Calculated properties

With HSE06, we obtain for the complex formed by a N interstitial and a H interstitial in m-HfO2 (charge -1, spin 1/2, about C1 symmetry, nucleus: Hf with 7 O at 2.05 to 2.33 Å and 1 N at 2.28 Å, 2.28 Å from the atom with the most spin) (remark: this charge is never the stable one; the isotropic part lacks core polarization) a ¹⁷⁷Hf isotropic hyperfine parameter a_iso of -19.2 MHz and a dipolar ¹⁷⁷Hf hyperfine coupling constant T (A∥ = a_iso + 2T) of 2.06 MHz.
With harmonic transition-state theory on RPBE//rev-vdW-DF2, we obtain for the decomposition of surface-bound CH3NHCCH2 to surface-bound CH2CNHCH2 and hydrogen adatom on Ru(0001) a log10 of the forward rate constant in s⁻¹ at 200 °C of 5.0, a log10 of the forward rate constant in s⁻¹ at 300 °C of 6.3, a log10 of the forward rate constant in s⁻¹ at 400 °C of 7.3 and a log10 of the reverse rate coefficient in s⁻¹ per surface site at 300 °C, for unit coverages of the reacting species of 5.5.
With RPBE//rev-vdW-DF2, we obtain for the fragmentation of adsorbed W(CO)5 into W(CO)4 and CO adspecies on Si-terminated t-WSi2(112) a reaction barrier measured from the adsorbed reactant of 0.35 eV.
Calculations on the reaction RuCpEt(CO)2 → Ru(C5H5)(CO)2* + Et* (RuCpEt(CO)2 = dicarbonyl(cyclopentadienyl)(ethyl)ruthenium) on bare Cu(111) slab (surface cell area 0.88 nm², p = 10 Pa) with transition-state theory on r2SCAN+rVV10 (remark: this method missed its lab check on sticking probabilities; a lower path may exist; the saddle may be that of another motion; with estimated vibrations) yield an Arrhenius activation energy Ea with the adsorbed state as initial state, T = 250 °C of 0.92 eV, a lg(A/s⁻¹) for the forward reaction of the adsorbed reactant, T = 250 °C of 11.6, a decadic logarithm of the rate coefficient in s⁻¹ for reaction out of the adsorbed state at 250 °C of 2.7, a common logarithm of the rate coefficient for the reverse process (per second) at 250 °C of -5.1 and a decadic logarithm of the reaction probability per incident molecule at 250 °C of -7.0.
With PBEsol + non-self-consistent spin-orbit coupling, we obtain for a free-standing [110] NW (diameter 0.98 nm) of cubic Pt in Fm-3m (14 atoms per unit cell, T = 300 K, transport along the wire axis) (remark: not checked against measurements) a ballistic quantum conductance at ΔEF = -0.2 eV of 12.4 G₀, a ballistic quantum conductance at ΔEF = -0.1 eV of 13.0 G₀, a ballistic quantum conductance at ΔEF = +0.1 eV of 13.0 G₀ and a ballistic quantum conductance at ΔEF = +0.2 eV of 12.8 G₀.
With PBEsol + Landauer transport, we obtain for the P-decorated Σ3(110) twist GB in bcc-Mo (substitutional at Mo site, 1.19 solute atoms/nm²) (remark: the same calculation in r2SCAN missed its lab check on pure metals' clean boundaries; may not be converged) an impurity-induced excess boundary resistance (resistance × area) of 0.158 fΩ m², a resistance-area product of 0.899 fΩ m², a 1 − T̄ (T̄ = mean electron transmission probability) of 51.8 % and a Landauer–Büttiker conductance per unit area of 0.5765 ×10¹⁵ S/m².
With r2SCAN, we obtain for the complex formed by a F interstitial and a B dopant on a C site in 4H-SiC in P63mc (4H structure, charge state 0, at the carbon site coordinated by 4 silicon atoms at 1.89 Å) (remark: such values missed their lab check; the frozen core may make Si's shifts 10 to 20% too large) a Si 2p XPS binding energy shift from the pristine host (initial-state approximation, one atom 2.0 Å away from the defect center) of -0.76 eV, a ΔEB(Si 2p) relative to the perfect crystal (initial state, mean of 2 atoms 2.2 Å from the defect centre) of -0.88 eV, a Si 2p XPS binding energy shift from the pristine host (initial-state approximation, one atom 2.3 Å away from the defect center) of 0.89 eV, a ΔEB(Si 2p) relative to the perfect crystal (initial state, mean of 2 atoms 3.3 Å from the defect centre) of 0.11 eV, a Si 2p XPS binding energy shift from the pristine host (initial-state approximation, one atom 3.5 Å away from the defect center) of 0.03 eV and a Si 2p XPS binding energy shift from the pristine host (initial-state approximation, one atom 4.7 Å away from the defect center) of 0.22 eV.
Calculations on the gas-phase reaction Ni(tmeda)Cl2 → Ni(CH3N(CH2)CH2CH2N(CH3)CH3)Cl + HCl (tmeda: tetramethylethylenediamine) with transition-state theory on PBE0-D3(BJ) with Lindemann falloff (remark: the same calculation in ωB97M-V missed its lab check on main-group rates; the saddle lies below the separated products; a ground state's spin is unsure; a bond opens before this saddle, over an unknown barrier) yield a decadic logarithm of the maximum rate coefficient in s⁻¹ at 300 °C in 100 Pa of N2 of -5.3.
Calculations on polar orthorhombic (Pca21) ZrO2 with Sc on 6.25% of the cation sites and compensating vacancies on 1.56% of the O sites (clamped to the polar phase's (111) plane at -2% biaxial strain, in its own lowest orientation, one quasi-random Zr30Sc2O63 cell) with r2SCAN (remark: not checked against measurements) yield a theoretical bandgap energy (counting any defect levels) of 3.84 eV.
Calculations on interstitial Zr in diamond cubic Si in Fd-3m (charge 0, spin 1, about C3v symmetry, nucleus: Si with 4 Si at 2.31 to 2.35 Å, 4.84 Å from the atom with the most spin, mean of 3 alike) with PBEsol on HSE06 geometries (remark: the ground state is unsure; not fully relaxed; the isotropic part lacks core polarization) yield an isotropic ²⁹Si hyperfine parameter A_iso of -11.2 MHz and a ²⁹Si anisotropic HFCC A_aniso (A∥ = A_iso + 2A_aniso) of -0.61 MHz.
With optB88-vdW//rev-vdW-DF2, we obtain for the reaction CO2* → CO* + O* on Si-terminated IrSi(011) (axes b < a < c) (remark: the same calculation in rev-vdW-DF2 missed its lab check) a reaction barrier measured from the adsorbed reactant of 0.55 eV and a transition-state energy relative to the gas-phase reactant of -0.40 eV.
Calculations on wurtzite AlN with Sc on 41.7% of the cation sites ((0001) film at +1% biaxial strain, one quasi-random Al28Sc20N48 cell) with r2SCAN (remark: not checked against measurements) yield an ε⊥^S (static, E ⊥ c) of 9.94 and a c-axis static dielectric constant, strain-clamped of 15.16.
Calculations on the surface species SiCl3N(C(CH3)(NCH3))(CH3) on mixed-terminated (Ni/Si) NiSi(111) with r2SCAN+rVV10//rev-vdW-DF2 (remark: the same calculation in rev-vdW-DF2 missed its lab check; a lower, chelated state may have been missed) yield an E_ads (negative if bound) of -1.48 eV and a formation energy, gas references CH4, NH3, SiH4, HCl and H2 of 0.45 eV.
Calculations on AbA-BcB-AbA-BcB-stacked 4-layer WSe2 (anion positions in capital letters, lowest atomic plane first) with r2SCAN+rVV10 (remark: not checked against measurements) yield a CBM weight on layer 1 from the bottom of 15 %, a CBM weight on layer 2 from the bottom of 30 %, a CBM weight on layer 3 from the bottom of 41 % and a CBM weight on layer 4 from the bottom of 14 %.
With CCSD(T)//ωB97X-D3(BJ), we obtain for the gas-phase dissociative electron attachment e⁻ + c-C4F6 → C4F5 (SMILES F[C]1C(F)=C(F)C1(F)F) + F⁻ (parent molecule: hexafluorocyclobutene) (remark: not checked against measurements) a thermochemical threshold Eth(0 K) of 1.63 eV.
With r2SCAN, we obtain for an O vacancy in amorphous Ga-Zn oxide (Ga:Zn = 1:5) (Fermi level at the conduction band minimum, against ½O2) (remark: a learned potential made the glass; not checked against measurements) a standard deviation among samples of the sum E_f(most stable site) + long-range Em, charge +2 of 0.32 eV.
With harmonic transition-state theory on rev-vdW-DF2, we obtain for Al(CH3CH(CH2)CH3)Br_ads → Al(CH3CH(CH2)CH3)_ads + Br_ads on Al3Ti(110) (Al termination) (remark: this method missed its lab check on barriers) a log10 of the forward rate constant in s⁻¹ at 200 °C of 10.6, a log10 of the forward rate constant in s⁻¹ at 300 °C of 10.9, a log10 of the forward rate constant in s⁻¹ at 400 °C of 11.1 and a log10 of the reverse rate coefficient in s⁻¹ per surface site at 300 °C, for unit coverages of the reacting species of 12.6.
Calculations on MoO2Cl2 adsorbed on a bare Si0.5Ge0.5(100) slab, p(2×2), dimers buckled (not dissociated, surface concentration 0.82E14 cm-2) with rev-vdW-DF2//r2SCAN+rVV10 (remark: the same calculation in r2SCAN+rVV10 missed its lab check; one random arrangement of the alloy; at best metastable, as a reacted form is lower in r2SCAN+rVV10) yield an adsorption energy E_ads (negative = exothermic) of -1.91 eV.
Calculations on the gas-phase dissociation GaMe2(OAc) → GaMe2 + OAc with B2GP-PLYP-D3(BJ)//ωB97X-D3(BJ) (remark: not checked against measurements) yield an energy required to break the bond at T = 0 K of 5.03 eV.
Calculations on monoclinic HfCl4 in P2/c with rev-vdW-DF2 (remark: has imaginary modes) yield a minimum Cl-Cl distance of 3.314 Å and a shortest chlorine-hafnium distance of 2.316 Å.
Calculations on a Ga atom (bonded to 4 O; 2.49 Å from the defect) at interstitial H (charge -1; as a hydroxyl; nearest metals Zn at 2.5 Å, Ga at 2.5 Å, In at 2.7 Å, Ga at 2.8 Å and Ga at 2.8 Å) in amorphous In-Ga-Zn oxide (In:Ga:Zn = 2:2:1) with r2SCAN (remark: not checked against measurements; a learned potential made the glass; metals trap two of the electrons, and in HSE06 such forms are almost never as stable as charge +1; without the cell's charged background, about 0.2 eV higher per unit of positive charge; with the core hole its sign may differ) yield an initial-state Ga 1s binding energy relative to the average for gallium in the defect-free film of 0.16 eV and a Ga 1s BE shift (initial state only, same atom, defective minus pristine) of 0.21 eV.
Calculations on the gas-phase reaction In(nPr)Cl2 → InCl2 + nPr with ωB97M(2)//PBE0-D3(BJ) (remark: not checked against measurements) yield a bond dissociation enthalpy (BDE) at 298 K of 257.1 kJ/mol.
With HSE06-D3//r2SCAN+rVV10, we obtain for phenol adsorbed on fluorinated α-Al2O3(0001), with 15.3 bridging F per nm² (not dissociated, surface concentration 0.73E14 cm-2) (remark: not checked against measurements) an adsorption energy E_ads (negative = exothermic) of -0.52 eV.
With r2SCAN, we obtain for vacancy-mediated migration of Ni in orthorhombic TiSi2 in Fddd (on the Ti sublattice, in a pair with one Ti vacancy, cell setting with a < b < c) (remark: not checked against measurements; an upper bound; may be too low, as another hop didn't converge; activation energies built on it missed their lab check) a diffusion barrier along [110] of 4.10 eV and a highest saddle-point energy for solute jumps, relative to the most stable solute–vacancy pair of 3.07 eV.
With PBE0-D3(BJ), we obtain for gaseous Bi(OH)3 a d(Bi-O), centre to ligand of 2.054 Å, a q_IAO of the central Bi of 1.50 e and an atoms-in-molecules (AIM) charge of the central Bi atom of 1.82 e.
Calculations on the reaction CHCCHCHC* → CCHCHC* + CH* on Co(0001) with optB88-vdW//rev-vdW-DF2 (remark: not checked against measurements) yield a ΔE_rxn (species adsorbed separately) of 0.42 eV.
With B3LYP-D4/C-PCM with no outer waters, we obtain for [CoBr(H2O)5]+ in aqueous media (octahedral, spin multiplicity 4) a max. harmonic vib. freq. of 3829 cm^-1.
Calculations on vacancy-mediated migration of Fe in cubic TiN in Fm-3m (substituting for Ti, as a complex with a vacant Ti site) with RPBE on r2SCAN geometries (remark: not checked against measurements; activation energies built on it missed their lab check) yield a migration barrier in all three dimensions of 2.73 eV and a highest saddle-point energy for solute jumps, relative to the most stable solute–vacancy pair of 1.26 eV.
With ωB97X-D3(BJ), we obtain for gaseous GaH3(NHMe2) (name: (dimethylamine)trihydridogallium) a charge on the Ga atom from Hirshfeld population analysis (HPA) of 0.19 e, a Hirshfeld charge on each terminal H atom bonded to the central Ga of -0.17 e and a Hirshfeld charge on the dimethylamine ligand of 0.30 e.
Calculations on an unsupported (110) nanosheet comprising 6 cationic layers of t-ZrO2 (P42/nmc) (indexed in a 3.6 × 3.6 × 5.2 Å basis, double-sided H2O adsorption, 2 per side per 26 Å² cell) with r2SCAN+rVV10 (remark: not checked against measurements) yield a mean bond length in cation plane 1 from each surface, averaged over both sides of 2.200 Å, a mean bond length in cation plane 2 from each surface, averaged over both sides of 2.137 Å and a mean bond length in cation plane 3 from each surface, averaged over both sides of 2.161 Å.
With PBE0-D3(BJ), we obtain for the gas-phase reaction Ti(OMe)4 → TiH(OMe)3 + HCHO (remark: not checked against measurements) a ΔrH(298 K) of 241.2 kJ/mol and a ΔrS(298 K, 1 bar) of 151 J/(mol K).
With scalar-relativistic PBE0, we obtain for the germanium–hafnium neutral-atom pair in isolation (lowest electronic state found, relative to the separated-atom limit) (remark: not checked against measurements) an E_int at R = 0.35 Å of 8028.5 eV, an E_int at R = 0.4 Å of 5417.6 eV, an E_int at R = 0.45 Å of 3792.3 eV, an E_int at R = 0.5 Å of 2725.4 eV, an E_int at R = 0.6 Å of 1454.8 eV and an E_int at R = 0.7 Å of 795.8 eV.